DFT results

- hydroxylated In2O3(111) (bixbyite) with 3.4 μ-OH per nm², reaction O-H* + SiH2Cl2 → O-SiH2Cl* + HCl (first ligand exchange), cell area 1.78 nm²: rev-vdW-DF2//r2SCAN+rVV10 (remark: not checked against measurements) reaction energy (from the separated reactants to the separated products, at the best site found) -0.59 eV
- bare a-Al2O3, ligand transfer O* + COCl2 → O-COCl* + Cl*, which hands Cl to a top Al atom (originally bonded to 3 O), 1.11 nm² supercell: HSE06-D3(BJ)//r2SCAN+rVV10 (remark: not checked against measurements; one patch of a glass that a learned potential made; the ligand ends on another atom) reaction energy (from the separated reactants to the product) -2.21 eV
- reaction Al(C2H5)(acac)* → Al(acac)* + C2H5* on Al/Ru-terminated RuAl(110), acac: acetylacetonate: optB88-vdW//rev-vdW-DF2 (remark: this method puts whole depositions too far uphill) reaction energy (each species adsorbed separately) 0.29 eV
- the reaction SiH3N(C(CH3)(NCH3))(CH3)* → SiH2N(C(CH3)(NCH3))(CH3)* + H* on Co/Si-terminated CoSi2(110): r2SCAN+rVV10//rev-vdW-DF2 (remark: not checked against measurements) reaction energy (each species adsorbed separately) -1.72 eV